Calculated properties

* monoclinic Ag₄C₄N₄Te₃S in Pm, +1.5% biaxial strain in the (001) plane: Hartree-Fock computed smallest direct gap 8.566 eV
* orthorhombic GeSeTe in Immm, at 4.5 GPa: r²SCAN+D3(BJ) computed VBM–CBM gap 0.00 eV